With RPBE on r2SCAN geometries, we obtain for antimony diffusion via vacancies in ZrSi2 (zirconium disilicide) (Cmcm) (on Si's site, paired with a vacancy of Si, axes c < a < b) (remark: the same calculation in r2SCAN missed its lab check) an Ea for diffusion at constant cv of 0.70 eV.
With HSE06, we obtain for Cd on Ti's site in tetragonal SrTiO3 (I4/mcm) (net spin 1 μB at charge -1 and 0 μB at charge -2) (remark: one charge is never the lowest (negative U); depends on the cell's size; may include a distortion of the host itself) a total mass-weighted distortion ΔQ (-1/-2) of 5.48 amu^½ Å and a largest single-atom relaxation between charge states -1 and -2 of 0.32 angstrom.
With HISS, we obtain for a palladium-on-aluminum substitution (Pd_Al) in 2H-aluminum nitride (net spin 1 μB at charge -2 and 0 μB at charge -3) (remark: such values missed their lab check) a PL FWHM (0 K, electron capture, initial charge -2) of 0.42 eV.
With RPBE//r2SCAN+rVV10, we obtain for Ge(111) terminated with 1 ML H (one per top Ge atom) and loaded with 3.2 HCl/nm² (1.25 nm² cell) (remark: a rebuilt layer, which a real surface needn't reach; r2SCAN+rVV10 missed its lab check on level shifts) a shift of the vacuum level from the unmodified surface, relative to the potential deep in the slab of 0.51 eV.
With rev-vdW-DF2, we obtain for the band of the bend of SiH bonded to three Si (4 modes per cell) beside the reacting site before the step SiHCl3(g) → SiHCl2* + Cl* (at two neighbouring top atoms (bare Si and bare Si)) on otherwise H-covered Si(111) (1.2 nm² cell) (remark: not checked against measurements) a per-cell infrared absorption intensity for light polarized normal to the surface of 0.0 km/mol.
Calculations on an O atom (bonded to 2 Ga and 1 Zn at 1.84 to 2.00 Å) in a-Ga-Zn-O (cation ratio Ga:Zn = 1:1) (defect-free, quenched sample 5) with HSE06 on r2SCAN geometries (remark: such values missed their lab check; a learned potential made the glass) yield a ¹⁷O QCC (C_Q) of 4.50 MHz.
Calculations on the reaction Al(OCH3)* + 2 F* → Al vacancy + AlF2(OCH3)(g) at a top Al atom (originally bonded to 3 F and 3 O) on fluorinated α-Al2O3(0001), with 10.2 F per nm² (in a rebuilt form of the surface, 1.37 nm² cell) with ωB97M-V//r2SCAN+rVV10 (remark: not checked against measurements; the surface has many rebuilt forms, and lower ones may exist) yield an E_des of the etch product of 5.70 eV.
With G0W0@ωB97X-D3(BJ)//ωB97X-D3(BJ), we obtain for gaseous N2H (name: diazenyl radical) (remark: not checked against measurements) an EB of occupied level 7 (numbered from the HOMO, degenerate levels grouped) of 21.8 eV, an EB of occupied level 8 (numbered from the HOMO, degenerate levels grouped) of 22.6 eV and an EB of occupied level 9 (numbered from the HOMO, degenerate levels grouped) of 33.2 eV.